{"compound": "Ru(0001), with a quarter layer of O in hcp hollows (2×2) versus methylated amorphous SiO2 (a model of SiOCH), with 2.8 Si-CH3 and 1.4 OH per nm²", "system": "initial uptake of bis(ethylcyclopentadienyl)ruthenium with no inhibitor, precursor at 10 Pa", "method": "transition-state theory on r2SCAN+rVV10 (no better than guessing on published processes)", "remark": "this method missed its lab check on sticking probabilities; first steps on ideal surfaces, not a film's selectivity; one patch of a glass that a learned potential made; the slab may have a lower form; this approach missed its lab check on selectivity; uptake on O-covered Ru may be too high; uptake on SiOCH may be too high", "log10 of the uptake rate on O-covered Ru over that on SiOCH (250 °C)": 18.6, "log10 of the uptake rate on O-covered Ru over that on SiOCH (350 °C)": 15.6}